Q: What does PBEsol give for the InAu4Sc5 (101) surface (P4/mmm, No. 123) (9.9 Å thick)?
A: The density of states within about 0.2 eV of the Fermi level is 0.988 states/eV per atom.

Q: What does r2SCAN+SOC give for the TaHfB4 (11-20) surface (P6/mmm, No. 191) (7.8 Å thick)?
A: The surface energy is 2.86 J/m2.

Q: What does HSE06 give for scandium at the chromium position in MnCrO4 (Cmcm, No. 63) (1 out of 6) (remark: not the ground state)?
A: The net spin moment of the cell is 27 μB and the largest spin moment on one atom is 4.276 μB.

Q: What does PBEsol give for Al4CuRu4Nb (Amm2, No. 38)?
A: The lowest optical phonon at the zone centre (negative if imaginary) is 92.39 cm⁻¹.

Task: estimate the HSEsol result for Cr9W2Mo2 (R3m, No. 160).
Answer: density of states within about 0.4 eV of the Fermi level 0.674 states/eV per atom and energy of mixing from W4Cr9 and Mo4Cr9 in the R-3m structure -0.609 meV/atom

Q: What does PBEsol give for the hcp Hf (0001) surface (15.0 Å thick)?
A: The surface energy is 1.89 J/m2.

Q: What does TM give for the (101) surface of Hf4GeSi (P4/mcc) (10.2 Å film)?
A: The density of states within about 0.2 eV of the Fermi level is 0.632 states/eV per atom.

Task: estimate the PBEsol result for silicon at the phosphorus position (next to 4 In) in AlIn2N2P (Pm, No. 6) (1 out of 4).
Answer: density of states within about 0.4 eV of the Fermi level 0.090 states/eV per atom

Task: estimate the SG4 result for a neutral germanium-on-iridium antisite defect (10-fold site) in Ir5Ge7 (I4mm, No. 107) (Ge-rich environment, 36 atoms per supercell) (remark: doubtful: it includes the strain energy of another functional's geometry).
Answer: defect formation energy 0.14 eV

Task: estimate the HSE06 result for UAs (Fm-3m, No. 225).
Answer: density of states within about 0.2 eV of the Fermi level 0.834 states/eV per atom, spin polarisation near the Fermi level 71.32 % and largest spin moment on one atom 2.341 μB
Experiment gives it an ordered moment of 1.9 μB (NaCl type, for U, type f1 magnetic phase, neutron diffraction).

Task: estimate the EAM (force field) result for CoMo2W2 (Cm, No. 8).
Answer: lowest optical phonon at the zone centre (negative if imaginary) 128.8 cm⁻¹

Q: What does HSE06 give for the ZnAg8Au2 (110) surface (C2/m, No. 12) (7.8 Å thick) (remark: doubtful: it includes the strain energy of another functional's geometry)?
A: The surface energy is 0.95 J/m2.

Q: What does rVV10 give for a sheet of Ag2MoBr6 (R-3) (2 layers)?
A: The density of states within about 0.2 eV of the Fermi level is 0.579 states/eV per atom, the spin polarisation near the Fermi level is 97.53 % and the largest spin moment on one atom is 1.785 μB.

Task: estimate the PET-OMAD-S (machine-learned potential) result for the ZnPtSr2 (100) surface (P21/m, No. 11) (17.3 Å thick).
Answer: surface energy 0.46 J/m2

Q: What does PBEsol give for the Ni4PtFeMn4 (110) surface (P4/m, No. 83) (9.4 Å thick)?
A: The work function is 4.04 eV.

Task: estimate the HSE06 result for AuAg3K4C8 (Fmmm, No. 69) (remark: doubtful).
Answer: hole mass (harmonic mean over directions) 1.014 m_e

Q: What does HSE06 give for the WCa3N3 (0001) surface (P63/m, No. 176) (7.5 Å thick) (remark: doubtful: it includes the strain energy of another functional's geometry)?
A: The surface energy is 0.54 J/m2.

Task: estimate the r2SCAN result for Bi4CaSrBa2Li4 (C2/m, No. 12).
Answer: hole mass (harmonic mean over directions) 0.153 m_e, shear modulus (Hill average) 23.75 GPa, Young's modulus (Hill average) 56.73 GPa, energy of mixing from Li2BaSrBi2 and Li2BaCaBi2 in the P-3m1 structure 6.369 meV/atom, Poisson's ratio (Hill average) 0.195 and longitudinal speed of sound in a polycrystal 3.298 km/s

Q: What does LDA give for molybdenum at the rhenium position in ReLi5N4 (Pmmn, No. 59) (1 out of 4)?
A: The computed widest gap near the Fermi level is 2.800 eV and the computed gap between filled and empty levels is 0.000 eV.

Task: estimate the HSE06 result for the PbLiCsSe2 (110) surface (C2/m, No. 12) (8.6 Å thick).
Answer: ionization energy 4.31 eV

Q: What does PBEsol give for SnHg2Rb2I4 (I4/mmm, No. 139)?
A: The elastic constant C44 is 4.91 GPa, the Poisson's ratio (Hill average) is 0.308, the longitudinal speed of sound in a polycrystal is 2.118 km/s, the transverse speed of sound in a polycrystal is 1.117 km/s and the elastic Debye temperature is 110.3 K.

Q: What does HISS give for GaAg3Ba4 (Pmm2, No. 25)?
A: The density of states within about 0.4 eV of the Fermi level is 0.656 states/eV per atom.

Q: What does PBEsol give for BiTlLiCs (R3m, No. 160)?
A: The volume is 36.2 Å³/atom.

Task: estimate the TASK result for a sheet of Au2BrI (P42cm, No. 101) (layer number N = 1).
Answer: mean electron mass 1.36 m_e